DFT results

Q: What does mBJ give for Mg6S4TeSe (space group P1) (remark: doubtful)?
A: The hole conductivity effective mass (directional harmonic mean) is 0.909 m₀.

Q: What does TM give for the point defect In_{Mg} in Pd6TaMg (space group P4/mmm) (1 in every 4 substituted) (remark: doubtful: it includes the strain energy of another functional's geometry)?
A: The substitution energy E_sub is -0.30 eV.